Calculated properties

When HfCl4 adsorbed on a full inhibitor layer of bis(dimethylamino)dimethylsilane (bound by SiMe2(NMe2)2 + H* → SiC4H12N* + C2H7N; 1.7 per nm²) on amorphous HfO2 surface with an OH density of 6.7 nm⁻² (in-plane cell area 1.19 nm², pressure of the gas 10 Pa) is calculated with transition-state theory on HSE06-D3(BJ)//r2SCAN+rVV10 (remark: not checked against measurements; one patch of a glass that a learned potential made; with estimated vibrations), the base-10 logarithm of the equilibrium fractional coverage of the intact adsorbate at 250 °C, without reactions is 0.0.